Task: estimate the r²SCAN ΔSCF on r²SCAN+rVV10 geometries result for an O atom (in C2F3O2; bonded to C, and to Si of the surface) of the adsorbed product of the step OH* + CF3COOH → O2CCF3* + H2O on α-cristobalite SiO2(101) with 4.9 single silanols per nm² (coverage 0.61 per nm²) (remark: its lab check passed, but had no case like this; the product may have lower forms).
Answer: O 1s XPS binding energy referred to the vacuum level of the surface before adsorption and calibrated to a single measured peak 539.56 eV, O 1s BE shift from the substrate signal 1.59 eV, initial-state part of BE(O 1s) − BE(substrate O 1s) 1.48 eV and final-state term of ΔEB(O 1s) relative to the substrate peak 0.11 eV